Simulation summary

Calculations on monoclinic In2Al3As5 (C2) with DFT-PBEsol yield a hole effective mass (harmonic mean over directions) of 0.155 mₑ.
Calculations on tetragonal AlTaO4 (I41md) with mBJ yield a hole effective mass (harmonic mean over directions) of 1.957 mₑ.
With DFT-PBE, we obtain for rhombohedral Mg2In3GaO8 (R-3m) a hole effective mass (harmonic mean over directions) of 1.414 mₑ and a ΔE_mix vs. Fd-3m MgGa2O4 and Fd-3m MgIn2O4 of 22.56 meV/atom.
Calculations on otavite (CdCO3) (R-3c) with GLLB-SC yield a hole effective mass (harmonic mean over directions) of 1.653 mₑ.
With DFT-PBE, we obtain for monoclinic TiSiN2O (Cc) (remark: doubtful) a hole effective mass (harmonic mean over directions) of 2.265 mₑ.
Calculations on hexagonal BaGeO3 (P63/mmc) with DFT-PBE yield a hole effective mass (harmonic mean over directions) of 2.286 mₑ.
Calculations on MgSnGeO5 (Amm2) with DFT-PBE (remark: doubtful) yield a hole effective mass (harmonic mean over directions) of 3.128 mₑ.
Calculations on rhombohedral Cs2CdSeSO6 (R3m) with DFT-PBEsol (remark: doubtful) yield a hole effective mass (harmonic mean over directions) of 6.535 mₑ.
With DFT-PBEsol, we obtain for monoclinic Mg4ZnO5 (C2/m) a hole effective mass (harmonic mean over directions) of 1.216 mₑ, a polycrystalline shear modulus in the Voigt-Reuss-Hill approximation of 112.2 GPa, a Hill-averaged Young's modulus of 274.5 GPa, a Hill-averaged Poisson ratio of 0.224 and a polycrystalline longitudinal sound velocity of 8.580 km s⁻¹.
With DFT-r2SCAN, we obtain for rhombohedral Li7AgAuN3 (R3m) a hole effective mass (harmonic mean over directions) of 1.546 mₑ.
With DFT-r2SCAN, we obtain for hexagonal BN (P-6m2) (remark: doubtful) a hole effective mass (harmonic mean over directions) of 0.955 mₑ.
Calculations on a two-dimensional (2D) nanosheet of rhombohedral Sb2Te3 (R-3m) (N = 2 layers) with PBE+D3 yield a hole effective mass (harmonic mean over directions) of 0.130 mₑ.